At the r2SCAN on HSE06 geometries level, Sc on Al's site in alpha-Al2O3 [R-3c] (charge +1, spin 1/2, about C1 symmetry, nucleus: Al with 6 O at 1.82 to 1.99 Å, 1.86 Å from the atom with the most spin) shows a quadrupole coupling eQVzz/h of ²⁷Al of -2.86 MHz and a net spin on the atom (in its Voronoi cell) of -0.007 electrons.

According to HSE, Pd(Al) in Al2SbAs [P-4m2] (ordered phase of the alloy) has an emission width at 300 K (hole capture at charge -1) of 0.25 eV.

At the HSE06 ΔSCF on r2SCAN+rVV10 geometries level, a C atom (in C4F5; bonded to 2 C and F; C-C 1.33 to 1.43 Å, C-F 1.36 Å) of reacted hexafluorobutadiene (split into F (on Hf) and C4F5 (on O)) on hydroxylated m-HfO2(-111) with 2.3 terminal OH, 2.3 bridging OH and 2.3 H2O per nm² (adsorbed at a surface density of 0.76 × 10¹⁴ per cm²) (remark: not checked against measurements; other products may be lower) shows a core-level C 1s binding-energy shift (relative to C bonded to 2 C and F in gaseous C4F6) of -1.95 eV.

According to r2SCAN ΔSCF, Sc(Ga) in GaN (charge 0, atom: N with 3 Ga at 1.93 to 1.94 Å and 1 Sc at 2.06 Å, 2.1 Å from the defect) (remark: such values missed their lab check) has a core-level N 1s binding-energy shift (relative to the perfect crystal) of -0.40 eV, an initial-state part of the N 1s shift (relative to the perfect crystal) of -0.45 eV and a final-state (screening) part of the N 1s shift (relative to the perfect crystal) of 0.05 eV.

At the rev-vdW-DF2 level, an ordered monolayer of the thiol C18H38S (R-SH → RS* + ½ H2, R = octadecyl) on bare Ti(0001) surface (5.39 molecules/nm², 2 per cell) (remark: this kind of calculation missed its lab check; r2SCAN+rVV10's magnetism here may be an artefact; without spin, though the layer may be magnetic) shows a monolayer thickness (from the uncoated surface's top atom to the molecules', not counting H) of 22.2 Å.

At the rev-vdW-DF2 level, subsurface interstitial O under the Si-terminated hexagonal MoSi2(10-11) surface (weakest-bound O at 5.6 atoms/nm² (4/cell), most stable subsurface site at depth ≤ 2.15 Å, others still adsorbed) shows a height of O above the clean surface's top atoms of -1.21 Å, a distance from O to the nearest Si of 1.78 Å, a distance from O to the nearest Mo of 2.17 Å, a distance from O to the nearest other O of the layer of 2.59 Å and a Bader charge of O of -1.53 e.

At the LAK on r2SCAN geometries level, an In atom (bonded to 5 O; 3.71 Å from the defect) at an O vacancy holding one H (charge +1; as H on metal; the missing O was bonded to 3 In and 1 Zn; nearest metals In at 2.1 Å, In at 2.2 Å, In at 2.6 Å, Zn at 3.3 Å and In at 3.4 Å) in a-In-Zn-O (cation ratio In:Zn = 5:1) (remark: such values missed their lab check, which had only other elements; a learned potential made the glass; the sign means little, as η is near 1) shows a quadrupole coupling C_Q of ¹¹⁵In of 116 MHz.

According to LDA, Mg-substituted polar orthorhombic Hf0.5Zr0.5O2 with Mg on 6.25% of cation sites and 3.12% of the O sites vacant to compensate it (single-domain (111) epitaxial film at -2% in-plane biaxial strain, single Hf15Zr15Mg2O62 SQS, 1 ∥ long axis, 3 ∥ polarization defined relative to the fluorite phase) (remark: not checked against measurements) has an elastic constant C44 of 75 GPa, an elastic constant C55 of 84 GPa and an elastic constant C66 of 100 GPa.

According to one-shot HSE06 on r2SCAN+rVV10 orbitals and geometries, a free-standing (111) slab of polar orthorhombic (Pca21) Hf0.5Zr0.5O2 with 6 cation layers (polar axis c, Hf and Zr in alternate planes, 1×2 cell, with 2 × (OH⁻ added on the positive face and H⁺ added on the negative face), doped with 1 Si for Hf per 91 Å² cell, dopants in the outermost cation layer at the polarization's positive face) (remark: not checked against measurements; includes a lasting rearrangement of the host; sensitive to the arrangement of H; the k-mesh can miss a band edge) has an ionisation energy (polarization's positive face) of 7.56 eV, an ionisation energy (polarization's negative face) of 7.00 eV, an electron affinity (polarization's positive face) of 1.99 eV, an electron affinity (polarization's negative face) of 1.43 eV and a theoretical band gap (counting any surface states) of 5.56 eV.

At the ωB97M-V//ωB97X-D3(BJ) level, the gas-phase ion-pair formation e⁻ + SnMe(NMe2) → SnMe⁻ + NMe2⁺ (rearranged) + e⁻ (remark: not checked against measurements) shows a thermochemical threshold energy at 0 K of 7.60 eV.

According to CCSD(T)//ωB97X-D3(BJ), the gas-phase protolysis MoO2I2 + CH3CH(CH3)OH → MoO2(CH3CH(CH3)O)I + HI (remark: the same calculation in ωB97M-V missed its lab check on transition metals' reaction enthalpies) has a reaction enthalpy at 298 K of 2.9 kJ/mol.

At the ωB97M-V//ωB97X-D3(BJ) level, the gas-phase ligand-exchange reaction ReF6 + SiH2Cl2 → ReClF5 + SiH2ClF shows a Eckart tunneling factor at the highest transition state (100 °C) of 1, a Eckart tunneling factor at the highest transition state (200 °C) of 1, a Eckart tunneling factor at the highest transition state (300 °C) of 1 and a Eckart tunneling factor at the highest transition state (400 °C) of 1.

At the transition-state theory on RPBE with r2SCAN+rVV10's prefactor level, a single Mo adatom at a square-microfacet (A-type) step on the Mg(0001) surface (remark: the same calculation in r2SCAN+rVV10 missed its lab check on barriers; the adatom is metastable, as it's lower once it enters or rearranges the surface) shows a rate per path of hopping along the step's foot (25 °C) of 1.7e+06 s⁻¹, a rate per path of hopping along the step's foot (100 °C) of 2.9e+07 s⁻¹, a rate per path of hopping along the step's foot (250 °C) of 7.6e+08 s⁻¹ and a rate per path of hopping along the step's foot (400 °C) of 4.6e+09 s⁻¹.

According to rev-vdW-DF2//r2SCAN+rVV10, MoO2Cl2/diamond(111) with 1 ML of H atop the surface C atoms (molecular adsorbate, areal density 1.14 nm⁻²) (remark: not checked against measurements; the gap nearly closes, so it's sensitive to the cell and method) has an adsorption energy (negative if bound) of -0.35 eV.

According to r2SCAN molecular dynamics, one impact of a neutral 5 eV H atom on single WSe2 sheet (perpendicular impact, aimed 0.51 Å laterally from a surface Se at the very top and 1.48 Å from a W atom 1.7 Å beneath the top, 0 K slab, at the instant of greatest force on the projectile) (remark: one trajectory, not a mean) has a force on the projectile of 22.6 eV/Å, a distance from the projectile to the nearest Se atom of 1.08 Å, a depth of the projectile (below the host's highest atom, negative above it) of -0.90 Å and a kinetic energy of the projectile of 1.39 eV.

According to harmonic transition-state theory on RPBE//rev-vdW-DF2, the reaction Rh(CH2CHCH2)(CO)2* → Rh(CH2CHCH2)(CO)* + CO* on Si-terminated MnP-type RhSi(011) (axes b < a < c) precovered with 12.6 H per nm² (cell cross-section 1.58 nm^2) (remark: the surface itself rearranges; the layer rearranges into a higher form than its reference, and a lower one may exist; no saddle was found on the path; may be too fast, as any rise to the separated fragments isn't counted) has a log10 of the reaction probability per collision from the gas (300 °C, if the layer doesn't block it) of -20.7.

According to r2SCAN+rVV10, polar o-Hf0.5Zr0.5O2 with 12.5% of the cations replaced by Ce (film orientation (001), biaxial strain 0%, one Hf14Zr14Ce4O64 SQS, switching path: uniform, via Pbcm, oxygen through the cation planes) (remark: not checked against measurements) has a switching barrier of 147.4 meV per formula unit, an energy of the reversed state relative to the start, with the dopants left in place of 0.0 meV per formula unit and a spontaneous polarization (half the charge switched along c) of 71.0 μC/cm².

At the HSE06-D3(BJ)//r2SCAN+rVV10 level, the reaction Li(THF)* + F* → Li vacancy + LiF(THF)(g) at a top Li atom (originally bonded to 5 F) on LiF(100) (1.18 nm² cell) (remark: not checked against measurements) shows a desorption energy of the etch product of 3.98 eV.

At the r2SCAN ΔSCF on HSE06 geometries level, a Si atom (bonded to 1 P at 2.33 Å and 3 Si at 2.37 to 2.42 Å; bonded to the added P; 1.6 Å into the Si from the interface) at a Si dangling bond (backed by two Si and one O) with P in place of the Si (charge 0; 0.4 Å into the Si from the interface) in a stack of (001)Si/HfO2 structure (remark: atoms' shifts narrowly missed their lab check; one small model of the interface; the frozen core made Si's shifts 12% too large in test molecules) shows a core-level Si 2p binding-energy shift (relative to the same atom without the defect) of 0.27 eV.

According to r2SCAN+rVV10, a free-standing (101) film of 8 cation layers cut from polar orthorhombic (Pca21) ZrO2 (polar axis c, with 3 HF taken up on each face per 37 Å² cell) (remark: not checked against measurements; includes the effect of the field from its faces' net charge; the bare film is only metastable; it may have no barrier to the lower form; only metastable) has an energy change from the bare film (per HF taken up, negative if favorable) of -2.124 eV.

At the HSE level, H_i near the o-Hf0.5Zr0.5O2(100)/a-Al2O3 interface (d = 2.1 Å from interface 2 into a-Al2O3, bonding: 1 O (q = +1), 1 Al (q = -1)) (remark: one site in one model) shows a net spin moment (charge state 0) of 1 μB, an intrinsic atomic orbital (IAO) charge of the H atom (charge state 0) of 0.06 e and a largest Hirshfeld spin of one atom, on H (charge state 0) of 0.48 μB.

According to r2SCAN+rVV10, a surface Si atom (bonded to 3 N, and to O of the adsorbate; 0.4 Å above the adsorbate-free surface's top heavy atom; one of 2 alike) beside intact adsorbed O3 on pristine (10-10) facet of β-phase Si3N4 (adsorbed at a surface density of 0.76 × 10¹⁴ per cm²) (remark: a bond of the surface opens) has a shortest bond length Si-N of 1.70 Å, a longest bond length Si-N of 1.73 Å and a bond length Si-O (to the adsorbate) of 1.69 Å.

According to r²SCAN, Ca segregated to the coincidence interface between Mo(001) and TiN(001) (one solute per 0.79 nm² of interface, lattice-matched at 8:9 surface cells with a 45° twist, mismatch strain of -0.7% and -0.7% taken up by TiN) (remark: not checked against measurements; an idealized interface, with no sites tried inside the TiN) has a free-surface segregation energy from a substitutional site in bulk Mo (negative if bound) (solute on the TiN fracture surface) of -2.02 eV.

According to HSE, Cu(Si) in zinc-blende SiGe [F-43m] (chemically ordered alloy, total spin moment of 1 μ_B in the -2 charge state and 0 μ_B in the -3 charge state) (remark: such values missed their lab check) has an emission width at 0 K (hole capture at charge -3) of 0.09 eV.

At the r²SCAN level, an O atom (bonded to 2 In and 1 Ga; 3.49 Å from the defect) at an O vacancy (charge +2; the missing O was bonded to 1 In, 2 Ga and 1 Zn; nearest metals In at 2.3 Å, Ga at 2.3 Å, Ga at 2.4 Å, Zn at 2.9 Å and Ga at 3.0 Å) in amorphous In-Ga-Zn-O (In:Ga:Zn = 3:2:1) (remark: not checked against measurements; a learned potential made the glass; without the cell's charged background, about 0.2 eV higher per unit of positive charge; with the core hole its sign may differ) shows an initial-state O 1s binding-energy shift (relative to its element's mean in the defect-free film) of -0.05 eV and an initial-state O 1s binding-energy shift (relative to the same atom without the defect) of 0.07 eV.

At the ωB97M-V//r2SCAN+rVV10 level, the reaction Al(HCOO)2* + F* → Al vacancy + AlF(HCOO)2(g) at a top Al atom (originally bonded to 6 F) on α-AlF3(01-12) at its sixfold site (1.92 nm² cell) (remark: not checked against measurements; a state may be metastable) shows a desorption energy of the etch product of 6.69 eV.

At the r2SCAN+rVV10//rev-vdW-DF2 level, the surface reaction TiO* → Ti* + O* on the N/Ti-terminated TiN(100) surface (remark: the same calculation in rev-vdW-DF2 missed its lab check) shows an activation barrier from the adsorbed reactant of 2.32 eV.

At the r²SCAN level, diffusion of the pair of substitutional As and a vacancy on Si sites along the coincidence interface of tetragonal MoSi2(110) with Ti-terminated TiN(111) (4:9 supercell match, relative rotation 0.1°, with the strain (0.9% and 0.6%) applied to TiN) (remark: this method missed its lab check; an idealized interface) shows a segregation energy from the same defect in bulk MoSi2 (negative if bound) of -1.29 eV.

At the r2SCAN+rVV10 level, ZrO2 (polar orthorhombic, No. 29) doped with Ge and Sn on 3.12% and 3.12% of the cation sites respectively (zero stress, one Zr30GeSnO64 special quasirandom structure (SQS)) shows a mean static permittivity (at fixed strain) of 25.6, a static permittivity along the long axis a (at fixed strain) of 20.7, a static permittivity along b (at fixed strain) of 27.3 and a static permittivity along the polar axis c (at fixed strain) of 28.7.

At the r2SCAN ΔSCF level, the Hf(Ge)–Si(Ge) center in hexagonal GeO2 (charge 0, atom: Si with 4 O at 1.61 to 1.64 Å, part of the defect) (remark: such values missed their lab check; the frozen core may make Si's shifts 10 to 20% too large) shows a core-level Si 2p binding-energy shift (relative to Si on Ge's site at charge 0) of -0.26 eV, an initial-state part of the Si 2p shift (relative to Si on Ge's site at charge 0) of -0.24 eV and a final-state (screening) part of the Si 2p shift (relative to Si on Ge's site at charge 0) of -0.02 eV.

According to ωB97X-D3(BJ), the transition state of the gas-phase silylation Ni(dmap)2 + SiH2Cl2 → Ni(SiHCl2)(dmap) + Hdmap (singlet path; Hdmap: 1-dimethylamino-2-propanol, dmap: 1-dimethylamino-2-propoxide) (remark: spin-contaminated) has a H-O distance (forming bond) of 1.00 Å and a H-O Mayer bond order (forming bond) of 0.80.

At the ωB97X-D3(BJ) level, the bimolecular gas-phase abstraction step OH + CoH(PF3)4 → H2O + Co(PF3)4 shows a Co-H distance (reacting bond in the first reactant) of 1.48 Å, a Co-H Mayer bond order (reacting bond in the first reactant) of 0.64 and a Hirshfeld charge on the Co in the first reactant of -0.29 e.